Computed values

Q: What does PET-OMat-S (machine-learned potential) give for Si3C2Sn (space group P3m1) (+2.4% biaxial strain in the (0001) plane, other dimensions held)?
A: The ΔE vs. the undeformed cell is 12.23 meV per atom and the average in-plane stress (σ_xx + σ_yy)/2 (tensile > 0) is 4.894 GPa.